Relaxed structures from a DFT study of these cases:
- F on N's site with added H near the interface of Al2O3 on GaN(0001)
- F on N's site near the interface of Al2O3 on GaN(0001)

They can include metastable forms and reference structures, such as a clean host or a free molecule. Learned potentials proposed many of the starting structures, and made any amorphous part.

A periodic cell (Al52FGa75H5N74O79, charge +3), relaxed in r2SCAN:
286
Lattice="11.4785 0 0 -0.4415 11.47 0 -0.3313 -0.3754 23.6772" pbc="T T T"
N 7.854 5.499 0.04
N 0.793 10.092 0.042
N 8.735 2.461 0.111
N 2.524 4.009 0.082
N 10.95 4.789 0.139
N 6.537 0.176 0.231
N 0.334 1.689 0.187
N 4.748 6.267 0.171
N 6.96 8.558 0.154
N 3.902 9.369 0.185
N 1.68 7.063 0.265
N 10.038 7.837 0.298
N 9.153 10.896 0.289
Ga 5.158 1.485 0.657
Ga 2.157 2.192 0.677
Ga 7.352 3.739 0.661
Ga 4.317 4.468 0.73
Ga 2.544 10.629 0.732
Ga 8.296 0.735 0.842
Ga 10.469 3.004 0.75
Ga 1.223 5.242 0.793
Ga 9.564 6.011 0.787
Ga 6.555 6.755 0.76
Ga 3.485 7.58 0.797
Ga 0.334 8.365 0.817
Ga 5.667 9.832 0.812
Ga 10.964 11.339 0.788
Ga 8.679 9.092 0.877
N 5.184 1.442 2.663
N 2.111 2.193 2.667
N 10.5 2.963 2.717
N 7.402 3.729 2.677
N 4.32 4.491 2.71
N 6.533 6.79 2.731
N 3.446 7.57 2.748
N 2.54 10.623 2.71
N 10.953 11.379 2.742
N 8.287 0.693 2.779
N 1.229 5.263 2.776
N 9.604 6.021 2.751
N 0.348 8.341 2.765
N 8.724 9.095 2.808
N 5.65 9.859 2.759
Ga 3.437 0.932 3.325
Ga 0.353 1.695 3.341
Ga 5.651 3.209 3.312
Ga 2.575 3.952 3.297
Ga 10.909 4.739 3.327
Ga 7.834 5.498 3.344
Ga 4.77 6.278 3.329
Ga 1.682 7.08 3.33
Ga 6.508 0.187 3.35
Ga 8.724 2.481 3.356
Ga 10.053 7.808 3.369
Ga 6.957 8.573 3.385
Ga 3.875 9.366 3.351
Ga 0.795 10.121 3.386
Ga 9.178 10.886 3.382
N 6.519 0.184 5.313
N 3.424 0.934 5.307
N 0.352 1.691 5.323
N 8.75 2.467 5.331
N 5.654 3.217 5.291
N 2.565 3.964 5.318
N 10.93 4.737 5.34
N 7.854 5.512 5.313
N 4.766 6.293 5.3
N 1.671 7.059 5.33
N 10.064 7.8 5.337
N 6.971 8.588 5.339
N 3.868 9.356 5.319
N 0.783 10.103 5.347
N 9.188 10.878 5.344
Ga 1.233 5.257 5.603
Ga 8.289 0.674 5.942
Ga 5.189 1.442 5.933
Ga 7.417 3.732 5.936
Ga 4.35 4.505 5.883
Ga 9.605 6.028 5.944
Ga 6.542 6.8 5.923
Ga 3.451 7.569 5.915
Ga 5.643 9.871 5.931
Ga 11.386 -0.089 5.978
Ga 2.102 2.181 5.952
Ga 10.511 2.943 5.967
Ga 0.332 8.326 5.959
Ga 8.745 9.09 5.955
Ga 2.545 10.623 5.953
N 4.346 4.529 7.841
N 8.292 0.655 7.905
N 5.165 1.449 7.899
N 7.435 3.735 7.903
N 9.612 6.019 7.914
N 6.549 6.821 7.878
N 3.434 7.564 7.881
N 0.334 8.302 7.929
N 8.774 9.077 7.915
N 5.642 9.882 7.888
N 2.525 10.615 7.921
N -0.079 -0.09 7.952
N 2.087 2.205 7.955
N 10.538 2.934 7.956
F 1.258 5.255 8.029
Ga 6.513 0.196 8.546
Ga 8.722 2.411 8.547
Ga 5.671 3.218 8.496
Ga 2.75 3.856 8.541
Ga 4.795 6.317 8.48
Ga 6.985 8.623 8.506
Ga 3.896 9.379 8.513
Ga 3.428 0.9 8.577
Ga 7.811 5.535 8.56
Ga 10.054 7.788 8.601
Ga 0.772 10.102 8.608
Ga 9.184 10.863 8.569
Ga 0.351 1.646 8.667
Ga 10.644 4.664 8.69
Ga 1.738 7.293 8.654
N 5.632 3.248 10.424
N 2.681 4.226 10.423
N 4.825 6.358 10.395
N 6.984 8.677 10.437
N 3.878 9.338 10.448
N 6.483 0.253 10.489
N 3.411 0.863 10.542
N 8.758 2.438 10.484
N 7.815 5.529 10.524
N 10.063 7.735 10.548
N 9.179 10.854 10.513
N 10.871 4.72 10.58
N 1.698 7.058 10.554
N 0.787 9.997 10.575
N 0.308 1.557 10.678
H 2.542 3.332 10.87
Ga 1.18 5.283 11.028
Ga 7.409 3.706 11.058
Ga 4.51 4.632 11.094
Ga 6.54 6.902 11.088
Ga 3.525 7.576 11.103
Ga 8.747 9.087 11.11
Ga 5.64 9.933 11.078
Ga 8.267 0.654 11.192
Ga 5.163 1.511 11.181
Ga 10.47 2.889 11.22
Ga 2.561 10.486 11.196
Ga 9.508 6.033 11.331
Ga 0.307 8.237 11.295
Ga 10.879 11.16 11.329
Ga 1.993 1.572 11.526
H 8.314 0.582 12.722
O 1.11 5.038 12.833
O 6.571 7.429 12.841
O 4.795 1.897 12.944
O 7.311 3.346 12.864
O 4.798 4.78 12.929
O 3.874 7.523 12.89
O 9.07 8.956 12.926
O 5.264 10.056 12.868
O 2.492 10.906 13.035
O 1.861 2.474 13.068
O 10.395 3.015 13.113
O -0.269 10.69 13.114
O 9.02 6.136 13.154
O 0.228 7.832 13.159
Al 8.121 7.688 13.705
Al 5.607 3.277 13.768
Al 5.273 8.457 13.833
Al 8.696 2.917 13.933
Al 0.482 3.645 13.852
Al 4.063 6.089 13.925
Al 0.867 6.391 13.974
Al 4.112 11.012 13.967
Al 10.541 9.181 14.127
Al 1.109 11.09 14.363
Al 2.848 2.386 14.591
O 8.669 1.33 14.751
O -0.257 5.224 14.839
O 2.464 6.174 14.75
O 6.948 8.672 14.86
O 5.568 0.51 15.037
O 4.144 3.572 14.995
Al 9.347 5.76 14.952
O 4.211 9.493 14.965
O 5.079 6.913 15.067
O 9.636 7.649 15.101
O 3.099 0.687 15.163
O 0.442 0.765 15.223
O 6.696 2.989 15.216
O 8.98 4.05 15.195
O 0.689 9.558 15.23
O 9.434 10.266 15.232
Al 10.157 0.521 15.402
O 1.376 3.133 15.356
Al 7.057 1.188 15.626
O 7.526 5.981 15.649
Al 7.949 9.676 15.965
Al 6.497 7.357 16.146
Al 7.456 4.256 16.298
Al 4.549 0.855 16.537
Al 2.473 6.527 16.491
O 7.269 11.132 16.595
Al 0.627 2.021 16.676
Al 4.335 3.969 16.735
Al -0.118 5.157 16.667
Al 4.083 9.207 16.665
O 10.324 1.541 16.827
O 0.752 6.667 16.767
O 2.64 8.233 16.838
O 9.749 5.858 16.947
Al 0.954 8.967 16.889
Al 9.586 7.635 17.064
O 7.945 8.295 17.087
O 6.169 1.486 17.234
O 3.795 2.366 17.259
O 5.911 4.543 17.356
O 3.195 5.21 17.399
O 5.33 8.094 17.357
O 10.729 8.925 17.441
O 0.097 3.644 17.511
O 4 10.783 17.485
O 8.502 3.86 17.772
Al 7.139 0.394 18.12
O 1.525 1.412 18.128
Al 9.514 2.479 18.052
O 1.533 9.824 18.453
Al 9.05 5.383 18.717
O 8.491 1.209 18.788
Al 3.272 2.317 18.96
O 9.668 7.219 19.003
Al 5.064 7.696 19.07
Al 10.279 9.357 19.12
Al 1.546 -0.033 19.189
Al 5.877 4.649 19.198
O 5.91 10.81 19.279
O -0.625 11.061 19.296
Al 0.313 3.505 19.392
O 2.139 3.687 19.379
O 10.699 4.984 19.448
Al 2.914 5.336 19.384
O 4.631 6.024 19.403
O 1.642 6.651 19.419
O 3.739 8.827 19.446
O 8.686 10.148 19.372
Al 4.101 10.663 19.391
O 10.565 2.235 19.484
O 3.389 0.603 19.603
Al 9.874 0.533 19.698
O 4.796 3.273 19.65
O 7.519 5.216 19.708
Al 1.932 8.454 19.653
Al -0.22 6.687 19.838
O 6.496 8.104 19.941
Al 7.119 9.694 19.876
O 0.093 8.515 20.084
O 1.579 -0.29 21.134
O 6.726 2.088 21.338
O 0.525 3.64 21.318
O 3.027 5.163 21.307
O 3.975 10.631 21.339
O 9.335 0.649 21.426
Al 5.231 2.939 21.533
O 5.79 4.772 21.525
O 2.027 8.637 21.477
O 3.401 2.293 21.557
O 8.955 3.866 21.586
Al 7.59 5.136 21.641
O 10.774 6.328 21.573
O 7.241 9.764 21.646
Al 3.157 0.462 21.671
O 8.013 6.923 21.732
O 4.827 7.645 21.747
O 10.024 9.273 21.756
Al 0.47 9.593 21.767
Al 8.339 2.141 21.895
Al 2.229 3.654 21.852
Al 10.598 4.528 21.925
Al 6.626 8.075 21.886
Al 4.472 5.903 21.982
Al 3.657 9.004 22
Al 9.616 7.538 22.146
Al 8.763 10.49 22.143
H -0.023 1.289 22.842
H 6.243 -0.229 22.886
H 1.343 6.707 22.921
N 3.089 0.513 23.652
N 5.261 2.865 23.651

A periodic cell (Al52FGa75H5N74O79, charge +3), relaxed in r2SCAN:
286
Lattice="11.4785 0 0 -0.4415 11.47 0 -0.3313 -0.3754 23.6772" pbc="T T T"
N 7.85 5.497 0.042
N 0.791 10.088 0.041
N 8.731 2.458 0.109
N 2.52 4.007 0.085
N 10.946 4.787 0.135
N 6.533 0.172 0.231
N 0.331 1.686 0.184
N 4.745 6.265 0.17
N 6.956 8.554 0.156
N 3.9 9.364 0.189
N 1.677 7.061 0.267
N 10.036 7.834 0.297
N 9.15 10.892 0.288
Ga 5.155 1.483 0.657
Ga 2.154 2.189 0.676
Ga 10.466 3.002 0.746
Ga 7.348 3.737 0.66
Ga 4.314 4.467 0.73
Ga 2.541 10.626 0.733
Ga 8.292 0.732 0.838
Ga 1.219 5.24 0.792
Ga 9.561 6.008 0.786
Ga 6.55 6.752 0.762
Ga 3.482 7.575 0.801
Ga 0.331 8.362 0.818
Ga 5.664 9.829 0.815
Ga 10.961 11.336 0.785
Ga 8.675 9.088 0.875
N 5.179 1.441 2.663
N 2.106 2.19 2.664
N 10.493 2.961 2.713
N 7.393 3.728 2.677
N 4.313 4.491 2.711
N 6.523 6.788 2.735
N 2.535 10.618 2.711
N 10.948 11.374 2.738
N 8.281 0.69 2.775
N 1.223 5.262 2.776
N 9.597 6.02 2.751
N 3.44 7.566 2.754
N 0.343 8.337 2.767
N 8.717 9.091 2.807
N 5.644 9.856 2.763
Ga 6.502 0.186 3.348
Ga 3.431 0.929 3.322
Ga 0.347 1.691 3.336
Ga 8.716 2.478 3.35
Ga 5.642 3.209 3.314
Ga 2.568 3.95 3.296
Ga 10.903 4.738 3.323
Ga 7.826 5.497 3.343
Ga 4.762 6.273 3.338
Ga 1.676 7.077 3.335
Ga 10.047 7.806 3.369
Ga 6.952 8.57 3.388
Ga 3.87 9.363 3.354
Ga 0.789 10.119 3.385
Ga 9.173 10.884 3.379
N 6.511 0.182 5.311
N 3.417 0.932 5.301
N 0.342 1.688 5.313
N 8.736 2.465 5.323
N 5.638 3.221 5.295
N 2.554 3.962 5.311
N 10.92 4.737 5.334
N 7.842 5.512 5.314
N 4.754 6.287 5.316
N 1.664 7.056 5.342
N 10.055 7.801 5.338
N 6.963 8.585 5.344
N 3.862 9.353 5.327
N 0.776 10.1 5.346
N 9.18 10.875 5.341
Ga 1.223 5.251 5.607
Ga 8.282 0.672 5.937
Ga 5.181 1.442 5.929
Ga 2.094 2.179 5.949
Ga 7.404 3.73 5.931
Ga 4.327 4.499 5.9
Ga 9.595 6.028 5.937
Ga 6.531 6.798 5.929
Ga 3.443 7.569 5.924
Ga 5.638 9.872 5.932
Ga 11.379 -0.091 5.975
Ga 10.499 2.94 5.951
Ga 0.322 8.327 5.961
Ga 8.737 9.091 5.958
Ga 2.536 10.625 5.951
N -0.084 -0.098 7.945
N 8.287 0.65 7.9
N 5.161 1.451 7.89
N 2.077 2.192 7.929
N 10.516 2.93 7.929
N 7.419 3.734 7.897
N 4.311 4.522 7.867
N 9.597 6.022 7.907
N 6.532 6.82 7.891
N 3.43 7.568 7.911
N 0.325 8.296 7.935
N 8.762 9.08 7.922
N 5.639 9.885 7.892
N 2.517 10.614 7.918
F 1.232 5.275 8.032
Ga 6.508 0.207 8.54
Ga 8.707 2.408 8.536
Ga 5.657 3.218 8.499
Ga 7.803 5.528 8.547
Ga 4.781 6.303 8.488
Ga 6.976 8.625 8.514
Ga 3.888 9.397 8.507
Ga 3.426 0.899 8.58
Ga 0.335 1.648 8.648
Ga 2.739 3.81 8.615
Ga 1.722 7.257 8.617
Ga 10.038 7.788 8.602
Ga 0.769 10.099 8.613
Ga 9.185 10.867 8.577
Ga 10.614 4.651 8.668
N 5.609 3.269 10.422
N 4.827 6.316 10.418
N 6.493 0.3 10.49
N 3.389 0.918 10.532
N 8.726 2.435 10.47
N 2.589 3.974 10.506
N 7.832 5.506 10.511
N 1.455 6.923 10.5
N 10.024 7.737 10.548
N 6.969 8.675 10.456
N 3.888 9.46 10.451
N 9.212 10.879 10.524
N 0.338 1.618 10.634
N 10.795 4.679 10.56
N 0.795 9.989 10.576
Ga 1.113 5.074 11.007
Ga 7.382 3.697 11.056
Ga 4.382 4.561 11.116
Ga 6.614 6.85 11.1
H 2.298 6.952 11.065
Ga 8.752 9.118 11.121
Ga 5.7 10.018 11.099
Ga 8.284 0.669 11.192
Ga 5.13 1.536 11.178
Ga 2.113 2.173 11.235
Ga 10.438 2.853 11.201
Ga 4.029 7.798 11.196
Ga 2.513 10.616 11.231
Ga 9.515 6.017 11.331
Ga 0.233 8.271 11.318
Ga -0.524 11.252 11.321
H 8.301 0.578 12.722
O 1.08 5.033 12.824
O 6.589 7.403 12.849
O 4.746 1.977 12.934
O 7.309 3.352 12.864
O 4.8 4.808 12.919
O 3.878 7.539 12.945
O 9.077 8.953 12.932
O 5.298 10.009 12.886
O 1.832 2.468 13.037
O 10.383 2.998 13.098
O -0.251 10.688 13.095
O 2.538 10.807 13.084
O 9.03 6.121 13.152
O 0.227 7.833 13.162
Al 8.152 7.674 13.716
Al 5.609 3.308 13.768
Al 0.501 3.593 13.832
Al 8.699 2.907 13.925
Al 5.33 8.432 13.898
Al 4.061 6.062 13.961
Al 0.845 6.373 13.97
Al 4.121 10.938 13.991
Al 10.558 9.2 14.127
Al 1.125 11.112 14.331
Al 2.87 2.388 14.51
O 8.664 1.32 14.746
O 2.451 6.186 14.747
O -0.266 5.205 14.838
O 6.972 8.643 14.873
O 5.56 0.506 15.004
O 4.136 3.614 14.985
Al 9.352 5.736 14.958
O 4.266 9.459 15.009
O 5.1 6.887 15.083
O 9.643 7.634 15.101
O 3.096 0.703 15.16
O 0.439 0.769 15.199
O 6.685 2.984 15.214
O 8.978 4.027 15.198
O 0.692 9.584 15.226
O 9.439 10.261 15.233
O 1.398 3.123 15.348
Al 10.16 0.518 15.392
Al 7.049 1.175 15.61
O 7.535 5.961 15.652
Al 7.965 9.661 15.978
Al 6.517 7.332 16.176
Al 7.456 4.237 16.302
Al 4.533 0.856 16.516
Al 2.448 6.523 16.499
O 7.256 11.111 16.584
Al 0.645 2.008 16.655
Al 4.329 3.974 16.73
Al -0.123 5.123 16.66
Al 4.086 9.19 16.705
O 10.335 1.519 16.825
O 0.739 6.626 16.787
O 2.622 8.233 16.839
O 9.746 5.837 16.949
Al 0.961 9.022 16.888
Al 9.61 7.616 17.064
O 7.962 8.275 17.095
O 6.164 1.471 17.214
O 3.804 2.37 17.257
O 5.91 4.54 17.357
O 3.198 5.217 17.402
O 5.337 8.072 17.372
O 10.739 8.924 17.438
O 0.083 3.616 17.509
O 3.994 10.786 17.482
O 8.501 3.843 17.776
Al 9.529 2.467 18.042
Al 7.136 0.386 18.106
O 1.532 1.406 18.123
O 1.539 9.838 18.459
Al 9.053 5.368 18.715
O 8.493 1.197 18.771
Al 3.273 2.315 18.951
O 9.682 7.211 18.998
Al 5.066 7.686 19.087
Al 10.278 9.348 19.119
Al 1.542 -0.027 19.197
Al 5.877 4.641 19.197
O 5.908 10.808 19.274
O -0.627 11.053 19.299
Al 0.313 3.491 19.39
O 2.138 3.683 19.373
Al 2.913 5.331 19.384
O 4.632 6.015 19.415
O 1.648 6.65 19.424
O 3.74 8.827 19.431
O 8.684 10.138 19.37
Al 4.099 10.667 19.39
O 10.563 2.222 19.487
O 10.702 4.972 19.451
O 3.39 0.606 19.61
Al 9.869 0.524 19.694
O 4.796 3.268 19.653
O 7.519 5.212 19.706
Al 1.933 8.453 19.651
Al -0.213 6.679 19.834
O 6.5 8.101 19.947
Al 7.115 9.695 19.878
O 0.097 8.512 20.082
O 1.577 -0.288 21.136
O 6.722 2.084 21.339
O 0.525 3.63 21.319
O 3.024 5.157 21.309
O 3.975 10.626 21.338
O 9.329 0.643 21.422
Al 5.228 2.936 21.533
O 5.79 4.768 21.529
O 2.029 8.639 21.474
O 3.401 2.292 21.564
O 8.953 3.863 21.585
Al 7.589 5.133 21.641
O 10.776 6.324 21.57
O 7.238 9.763 21.649
Al 3.157 0.462 21.671
O 8.013 6.919 21.734
O 4.824 7.644 21.744
O 10.023 9.269 21.753
Al 0.47 9.591 21.764
Al 8.337 2.137 21.893
Al 2.228 3.649 21.855
Al 10.598 4.523 21.919
Al 6.626 8.072 21.887
Al 4.47 5.899 21.979
Al 3.656 9.003 22.005
Al 9.617 7.533 22.144
Al 8.762 10.486 22.142
H -0.025 1.286 22.839
H 6.237 -0.234 22.886
H 1.342 6.705 22.922
N 3.087 0.509 23.652
N 5.257 2.862 23.653

A periodic cell (Al52FGa75H5N74O79, charge +3), relaxed in r2SCAN:
286
Lattice="11.4785 0 0 -0.4415 11.47 0 -0.3313 -0.3754 23.6772" pbc="T T T"
N 7.846 5.488 0.034
N 0.79 10.08 0.039
N 8.73 2.45 0.106
N 2.521 3.996 0.069
N 10.943 4.776 0.117
N 6.954 8.548 0.149
N 6.534 0.165 0.228
N 0.331 1.676 0.18
N 4.745 6.257 0.161
N 3.9 9.36 0.18
N 1.677 7.052 0.259
N 10.032 7.827 0.297
N 9.149 10.887 0.283
Ga 5.154 1.474 0.651
Ga 2.154 2.18 0.665
Ga 10.466 2.993 0.736
Ga 7.346 3.728 0.652
Ga 4.313 4.459 0.717
Ga 2.541 10.618 0.723
Ga 8.292 0.725 0.835
Ga 1.216 5.226 0.768
Ga 9.559 5.994 0.767
Ga 6.549 6.745 0.752
Ga 3.486 7.569 0.783
Ga 0.33 8.353 0.808
Ga 5.663 9.822 0.807
Ga 10.959 11.328 0.78
Ga 8.67 9.085 0.865
N 5.181 1.429 2.66
N 2.107 2.178 2.657
N 10.495 2.948 2.708
N 7.393 3.715 2.67
N 4.314 4.482 2.699
N 9.593 5.999 2.731
N 6.525 6.78 2.725
N 3.448 7.56 2.735
N 2.535 10.609 2.707
N 10.95 11.364 2.739
N 8.284 0.679 2.775
N 1.222 5.242 2.752
N 0.341 8.321 2.764
N 8.711 9.088 2.797
N 5.644 9.848 2.757
Ga 6.506 0.175 3.345
Ga 3.433 0.92 3.317
Ga 0.35 1.683 3.332
Ga 8.717 2.469 3.345
Ga 5.642 3.2 3.304
Ga 2.571 3.938 3.281
Ga 10.904 4.727 3.308
Ga 7.822 5.484 3.331
Ga 4.764 6.264 3.325
Ga 1.688 7.051 3.293
Ga 10.028 7.787 3.329
Ga 3.871 9.354 3.345
Ga 6.948 8.561 3.382
Ga 0.791 10.107 3.372
Ga 9.174 10.874 3.378
N 6.521 0.172 5.31
N 3.419 0.918 5.301
N 0.349 1.675 5.318
N 8.74 2.454 5.321
N 5.639 3.212 5.284
N 2.56 3.946 5.299
N 10.922 4.728 5.323
N 7.833 5.498 5.3
N 4.754 6.281 5.301
N 1.688 7.02 5.29
N 10.025 7.772 5.295
N 6.962 8.578 5.34
N 3.862 9.348 5.319
N 9.193 10.865 5.348
N 0.777 10.064 5.354
Ga 1.228 5.228 5.594
Ga 0.316 8.246 5.813
Ga 8.29 0.663 5.942
Ga 5.191 1.434 5.919
Ga 2.103 2.173 5.948
Ga 10.501 2.934 5.946
Ga 7.403 3.719 5.925
Ga 4.331 4.494 5.891
Ga 9.581 6.005 5.927
Ga 6.527 6.788 5.925
Ga 3.448 7.562 5.913
Ga 8.737 9.079 5.949
Ga 5.638 9.863 5.935
Ga 2.54 10.612 5.944
Ga 10.952 11.365 5.969
N 0.24 8.099 7.815
N 8.312 0.645 7.907
N 5.201 1.458 7.879
N 2.091 2.207 7.932
N 10.517 2.952 7.925
N 7.421 3.727 7.888
N 4.315 4.525 7.852
N 9.56 5.985 7.895
N 6.524 6.819 7.882
N 3.419 7.587 7.881
H 0.125 9.11 7.85
N 8.777 9.077 7.917
N 5.641 9.883 7.892
N 2.567 10.652 7.922
N -0.057 -0.083 7.962
F 1.227 5.324 8.028
Ga 8.709 2.414 8.544
Ga 5.666 3.229 8.498
Ga 4.769 6.311 8.498
Ga 6.975 8.619 8.515
Ga 6.529 0.195 8.553
Ga 3.492 0.959 8.588
Ga 2.746 3.835 8.622
Ga 7.774 5.515 8.562
Ga 9.954 7.717 8.621
Ga 3.907 9.385 8.552
Ga 9.196 10.861 8.603
Ga 0.332 1.719 8.66
Ga 10.627 4.67 8.688
Ga 1.744 7.289 8.668
Ga 0.935 10.511 8.839
N 5.628 3.261 10.416
N 4.778 6.329 10.411
N 6.99 8.671 10.443
N 6.491 0.253 10.493
N 3.398 0.928 10.535
N 8.745 2.453 10.474
N 2.599 3.989 10.505
N 7.81 5.535 10.519
N 10.063 7.748 10.547
N 3.856 9.38 10.481
N 9.226 10.885 10.54
N 0.347 1.639 10.641
N 10.864 4.742 10.567
N 1.689 7.05 10.552
N 0.816 10.043 10.646
Ga 1.215 5.224 11.012
Ga 7.392 3.718 11.062
Ga 4.403 4.57 11.1
Ga 6.514 6.88 11.094
Ga 3.515 7.6 11.122
Ga 8.76 9.116 11.126
Ga 5.647 9.931 11.084
Ga 8.275 0.67 11.194
Ga 5.164 1.525 11.177
Ga 2.127 2.205 11.245
Ga 10.463 2.908 11.201
Ga 9.509 6.033 11.334
Ga 0.31 8.242 11.3
Ga 2.587 10.617 11.283
Ga -0.101 -0.18 11.385
H 8.316 0.602 12.723
O 1.085 5.058 12.822
O 6.597 7.408 12.842
O 4.786 1.946 12.927
O 7.315 3.36 12.866
O 4.793 4.788 12.916
O 3.891 7.52 12.901
O 9.088 8.962 12.933
O 5.322 10.02 12.881
O 1.838 2.484 13.047
O 10.389 3.018 13.095
O -0.246 10.718 13.131
O 2.558 10.829 13.12
O 9.037 6.133 13.153
O 0.235 7.855 13.158
Al 8.148 7.683 13.707
Al 5.604 3.3 13.764
Al 0.502 3.625 13.824
Al 5.31 8.411 13.839
Al 8.702 2.913 13.925
Al 4.056 6.074 13.93
Al 0.854 6.395 13.968
Al 4.166 10.925 13.979
Al 10.563 9.207 14.133
Al 1.139 11.127 14.376
Al 2.84 2.399 14.544
O 8.661 1.327 14.749
O 2.455 6.183 14.746
O -0.263 5.227 14.835
O 6.97 8.644 14.863
O 5.547 0.51 15.017
O 4.133 3.591 14.989
Al 9.355 5.746 14.954
O 4.273 9.447 14.99
O 5.096 6.877 15.068
O 9.645 7.642 15.103
O 3.064 0.728 15.204
O 0.434 0.775 15.232
O 6.684 2.988 15.213
O 8.981 4.036 15.197
O 0.696 9.582 15.237
O 9.437 10.268 15.239
Al 10.154 0.525 15.406
O 1.372 3.144 15.353
Al 7.041 1.184 15.612
O 7.541 5.968 15.657
Al 7.955 9.664 15.967
Al 6.507 7.337 16.153
Al 7.454 4.245 16.295
Al 4.516 0.861 16.519
Al 2.464 6.527 16.489
O 7.25 11.117 16.58
Al 0.632 2.025 16.668
Al 4.326 3.972 16.728
Al -0.11 5.143 16.654
Al 4.094 9.191 16.685
O 10.32 1.545 16.831
O 0.749 6.656 16.775
O 2.637 8.233 16.841
Al 0.959 8.986 16.889
O 9.757 5.844 16.956
Al 9.598 7.623 17.058
O 7.955 8.286 17.094
O 6.154 1.476 17.217
O 3.795 2.376 17.269
O 5.906 4.541 17.353
O 3.191 5.215 17.404
O 5.336 8.07 17.364
O 10.735 8.918 17.442
O 0.102 3.644 17.519
O 3.993 10.781 17.477
O 8.492 3.852 17.776
Al 7.122 0.383 18.102
O 1.517 1.42 18.141
Al 9.497 2.467 18.053
O 1.535 9.828 18.458
Al 9.051 5.373 18.715
O 8.477 1.19 18.779
Al 3.271 2.314 18.961
O 9.675 7.211 19.007
Al 5.065 7.682 19.076
Al 10.276 9.345 19.117
Al 1.538 -0.032 19.191
Al 5.875 4.639 19.19
O 5.903 10.799 19.269
O -0.63 11.052 19.295
Al 0.31 3.485 19.386
O 2.139 3.683 19.391
Al 2.908 5.332 19.378
O 4.629 6.013 19.415
O 1.638 6.646 19.422
O 3.739 8.818 19.439
O 8.684 10.137 19.377
Al 4.094 10.658 19.381
O 10.547 2.225 19.484
O 10.688 4.966 19.478
O 3.385 0.598 19.605
Al 1.93 8.449 19.649
Al 9.864 0.521 19.69
O 4.8 3.263 19.655
O 7.514 5.212 19.706
Al -0.22 6.679 19.839
O 6.497 8.095 19.942
Al 7.113 9.689 19.872
O 0.093 8.512 20.086
O 1.574 -0.295 21.135
O 6.72 2.069 21.34
O 0.52 3.613 21.316
O 3.019 5.159 21.307
O 3.975 10.622 21.334
O 9.331 0.64 21.421
Al 5.229 2.928 21.525
O 5.788 4.76 21.528
O 2.027 8.631 21.474
O 3.402 2.283 21.555
O 8.944 3.855 21.58
Al 7.584 5.127 21.633
O 10.78 6.325 21.577
O 7.234 9.758 21.645
Al 3.156 0.454 21.662
O 8.011 6.913 21.733
O 4.825 7.638 21.743
Al 2.227 3.642 21.834
O 10.02 9.264 21.757
Al 0.467 9.584 21.759
Al 8.335 2.13 21.888
Al 10.592 4.517 21.894
Al 6.624 8.067 21.879
Al 4.47 5.894 21.968
Al 3.656 8.997 21.993
Al 9.614 7.529 22.142
Al 8.759 10.481 22.134
H -0.026 1.275 22.835
H 6.239 -0.24 22.883
H 1.34 6.701 22.914
N 3.087 0.501 23.647
N 5.257 2.852 23.648
